Simulation summary

Q: What does r2SCAN+rVV10 give for orthorhombic Cd2SrCl6 (Pbcn, #60)?
A: The shear modulus G is 14 GPa and the Young's modulus is 38 GPa.

Task: estimate the PBEsol result for orthorhombic Y7SbS5 (Cmcm, #63).
Answer: shear modulus G 40 GPa and Young's modulus 104 GPa

Q: What does r²SCAN give for Be2Sn2As3P (C2)?
A: The shear modulus G is 49 GPa and the Young's modulus is 119 GPa.

Task: estimate the r2SCAN+rVV10 result for rhombohedral CoRa4O6 (R-3c, #167).
Answer: shear modulus G 38 GPa and Young's modulus 98 GPa

Q: What does r²SCAN give for C15 Pd2Sr?
A: The shear modulus G is 35 GPa and the Young's modulus is 93 GPa.

Experiment gives ThB4 (P4/mbm) a Young's modulus of 148 GPa (ThB4 type).
Task: estimate the r2SCAN+rVV10 result for tetragonal thorium tetraboride (P4/mbm, #127).
Answer: shear modulus G 190 GPa and Young's modulus 437 GPa

Q: What does r2SCAN+rVV10 give for monoclinic AlGa2Te3 (C2/m, #12)?
A: The shear modulus G is 14 GPa and the Young's modulus is 34 GPa.

Q: What does r²SCAN give for Nb3Cr3C (Fd-3m)?
A: The shear modulus G is 133 GPa and the Young's modulus is 340 GPa.

Q: What does r²SCAN give for tetragonal Ir2MgGd2 (P4/mbm, #127)?
A: The shear modulus G is 30 GPa and the Young's modulus is 82 GPa.

Task: estimate the r2SCAN+U result for rhombohedral PdNi8Zn7O16 (R-3m, #166).
Answer: shear modulus G 83 GPa and Young's modulus 218 GPa

Task: estimate the r²SCAN result for tetragonal AlAg2BS4 (I-4, #82).
Answer: shear modulus G 23 GPa and Young's modulus 64 GPa

Task: estimate the r²SCAN result for tetragonal TlPdAs (P4/nmm, #129).
Answer: shear modulus G 10 GPa and Young's modulus 27 GPa

Task: estimate the r²SCAN result for CuIn5S8 (F-43m).
Answer: shear modulus G 29 GPa and Young's modulus 77 GPa

Q: What does r²SCAN give for orthorhombic Cd3NaO4 (Cmmm, #65)?
A: The shear modulus G is 43 GPa and the Young's modulus is 115 GPa.

Task: estimate the r2SCAN+U result for monoclinic MoCoCa2O6 (C2/m, #12).
Answer: shear modulus G 65 GPa and Young's modulus 171 GPa

Q: What does r²SCAN give for Sc4GeTe3 (P63/mmc)?
A: The shear modulus G is 43 GPa and the Young's modulus is 108 GPa.